First-principles data

Task: estimate the r2SCAN+D3(BJ) result for orthorhombic Al₂As₂Bi₃In₃ (space group Imm2, no. 44).
Answer: E_f -0.1 eV/atom

Task: estimate the hybrid DFT (HSE06) result for tetragonal Ge₅Si (space group P-4m2, no. 115).
Answer: E_f 0.0 eV/atom

Q: What does rVV10 give for monoclinic At₄La₄SSe₃ (space group Cm, no. 8)?
A: The E_f is -1.8 eV/atom.

Task: estimate the DFT (r2SCAN) result for TiTaAl2 (space group Pmmm) (remark: doubtful: it includes the strain energy of another functional's geometry).
Answer: E_f -0.4 eV/atom

Task: estimate the DFT (LDA) result for monoclinic Al₃InO₈Sn (space group Cm, no. 8) (remark: doubtful: it includes the strain energy of another functional's geometry).
Answer: E_f -2.8 eV/atom

Q: What does vdW-DF2 give for Mg4MnSe2Te3 (space group Imm2) (remark: not the ground state; doubtful: it includes the strain energy of another functional's geometry)?
A: The E_f is -1.0 eV/atom.

Q: What does SG4 give for tetragonal Ca₂ClFH₄Rb₂ (space group I4/mmm, no. 139)?
A: The E_f is -1.1 eV/atom.

Q: What does TPSS give for orthorhombic AgCdSr₂ (space group Amm2, no. 38) (remark: doubtful: it includes the strain energy of another functional's geometry)?
A: The E_f is -0.2 eV/atom.

Q: What does DFT (r2SCAN) give for tetragonal PtScY (space group P4/nmm, no. 129)?
A: The E_f is -1.0 eV/atom.

Task: estimate the DFT-PBEsol result for orthorhombic ordered HgSe₀.₅Te₀.₅ (space group Pmc2₁, no. 26).
Answer: E_f -0.2 eV/atom

Q: What does DFT (r2SCAN) give for orthorhombic AsPd₄Sb₃Sr₄ (space group Imm2, no. 44)?
A: The E_f is -1.0 eV/atom.

Q: What does DFT (r2SCAN) give for rhombohedral Al₄As₄In₃P₃ (space group R3m, no. 160)?
A: The E_f is -0.5 eV/atom.

Task: estimate the hybrid DFT (HSE06) result for tetragonal AlCa₂LaN (space group P4/mmm, no. 123).
Answer: E_f -0.6 eV/atom

Q: What does PET-MAD-S 1.6+D3(BJ) (machine-learned potential) give for Se2Cl (space group C2/m)?
A: The E_f is -0.2 eV/atom.

Task: estimate the DFT (LDA) result for rhombohedral Mo₃NiTa₂ (space group R-3m, no. 166) (remark: doubtful: it includes the strain energy of another functional's geometry).
Answer: E_f 0.0 eV/atom

Task: estimate the DFT (LDA) result for monoclinic BBaBiO₄ (space group C2/m, no. 12) (remark: doubtful: it includes the strain energy of another functional's geometry).
Answer: E_f -2.5 eV/atom